Formula & System & Method & Remark & Core-level Al 2p3/2 binding-energy shift (relative to the substrate's own line) [eV] \\
\hline
bare α-Al2O3(0001) & surface Al atom (bonded to 3 O, and to I of the adsorbate; 0.3 Å above the adsorbate-free surface's top heavy atom) beside intact adsorbed SiH2I2, coverage 0.73 per nm² & HSE06 ΔSCF on r2SCAN+rVV10 geometries & its lab check passed, but had no case like this; at best metastable, as a reacted form is lower & 0.23 \\